Simulation summary

zinc-blende BN, interstitial Be diffusion, q = +2; DFT (r2SCAN) (remark: this method missed its lab check); energy barrier for migration in three dimensions 1.92 eV
diamond-cubic C, interstitial Hf diffusion, q = +1, unpaired electrons: 1; hybrid DFT (HSE06) (remark: In r2SCAN a form with the displaced host atom further from the guest, or the host further rearranged, lies up to 1.2 eV below the lowest compact form); energy barrier for migration in three dimensions 2.50 eV
zinc-blende GaSb, interstitial H diffusion, q = +1; RPA+ on r²SCAN's orbitals; energy barrier for migration in three dimensions 0.52 eV
Cs₂O₄U (I4/mmm, #139), interstitial Cs diffusion, ion charge: 1, path: the easiest; r²SCAN on a learned potential's paths; migration barrier Em 0.12 eV
Y3Al5O12, Ni migration by the interstitial mechanism, garnet, charge 0; RPA+ on HSE06's orbitals (remark: this method missed its lab check); energy barrier for migration in three dimensions 0.71 eV
rutile O₂Sn, interstitial N diffusion, q = +1, unpaired electrons: 2; RPA+ on r²SCAN's orbitals (remark: If the spin changes on the way, to 0 unpaired electrons, the barrier in r2SCAN could be as low as 1.06 eV; If the spin changes on the way, to 0 unpaired electrons, the barrier in HSE06 could be as low as 1.03 eV; this method missed its lab check); energy barrier to migration along [1 1̄ 0] 1.25 eV
PRhZr (Pnma, #62), interstitial P diffusion, path: the easiest; r²SCAN on a learned potential's paths; migration barrier Em 1.64 eV
In2O3, In migration by the vacancy mechanism, bixbyite, charge -3; RPA+ on r²SCAN's orbitals (remark: not checked against measurements); Em (shortest jump, 3.36 Å) 2.29 eV
HfZrO4 (Pc), Ga migration by the interstitial mechanism, ordered ferroelectric, charge +3; hybrid DFT (HSE06); migration energy (Em) parallel to [1 0 0] 2.09 eV
GeO2, W migration by the interstitial mechanism, rutile, charge +6; DFT (r2SCAN) (remark: r2SCAN's barrier changed by -0.87 eV from the smaller supercell to the larger, so it may not be converged in the cell's size; In r2SCAN a form with the displaced host atom further from the guest, or the host further rearranged, lies up to 0.9 eV below the lowest compact form; this method missed its lab check); energy barrier to migration along [0 0 1] 1.86 eV
CaF2, Al migration by the interstitial mechanism, fluorite-type, charge +1; RPA+ on r²SCAN's orbitals (remark: this method missed its lab check); energy barrier for migration in three dimensions 1.21 eV
La2O3, Mg migration by the vacancy mechanism, hexagonal, on La's site, paired with a vacancy of La, charge -4; RPA+ on r²SCAN's orbitals (remark: The guest and the vacancy have formal charges of one sign, so they may repel, and be kept together only by the definition; this method missed its lab check); migration barrier in the (0 0 1) plane 1.53 eV